DFT results

1. SiSe2 (I4/mcm): HSEsol calculated minimum vertical band gap 2.830 eV, hole effective mass (harmonic mean over directions) 1.715 m₀
2. C6H4FN3 (No. 43): rVV10 atomic volume 10.4 A^3/atom